Computed values

According to GGA-PBEsol, a sheet of TiSSe has an electronic density of states near the Fermi level (within about 0.2 eV) of 0.268 states/eV per atom.

According to GGA-PBEsol, a sheet of BiCl3 has a mean 2D Young's modulus of 6.89 N/m.

At the r²SCAN level, cubic Pt2MnGa in #225 shows a cell volume per atom of 15 Å³/atom.

At the GGA-PBEsol level, tetragonal Ti2CN in #123 (+2% biaxial strain in the (001) plane) shows a cell volume per atom of 10 Å³/atom.

According to vdW-DF2, monoclinic VPtSe2Te2 in #10 has a net magnetization of 0.3 μB per atom.

According to PBE+D3, tetragonal PrBiTe2Cl2 in #99 (+1% uniaxial strain along [110]) has a net magnetization of 0.3 μB per atom.

According to GGA-PBEsol, Nb2TiVS8 in Cm (+2% biaxial strain in the (001) plane) has a length of lattice vector a of 14.58 Å, a b-axis lattice constant of 4.895 Å, a lattice constant c of 7.567 Å, a crystallographic density Dx of 3.519 g/cm³, a nearest-neighbor distance averaged over all atoms of 2.325 Å and a distance from titanium to the closest atom in its first coordination shell of 2.263 Å.

According to GGA-PBE, orthorhombic ordered Zr0.25Ti0.75O2 in #21 (-1% uniaxial strain along [001]) has an effective mass of electrons of 0.69 m0.